## ordered Cd₀.₂₅Hg₀.₇₅Se₀.₅Te₀.₅ (No. 160), (112̄0) slab, t_film = 4.5 Å
hybrid DFT (HSE06) results
ionisation energy: 5.7 eV

## ordered Ga₀.₅Al₀.₅P₀.₅As₀.₅ (No. 156), (112̄0) slab, t_film = 3.9 Å
PBEsol+D3 results
ionisation energy: 5.7 eV

## Sn4TeS7 (P3m1), sheet, 2 layers
DFT (LDA) results
remark: doubtful
ionisation energy: 6.4 eV

## ordered In₀.₂₅Al₀.₇₅P₀.₇₅Sb₀.₂₅ (No. 160), (112̄0) slab, t_film = 6.1 Å
optPBE-vdW results
ionisation energy: 5.3 eV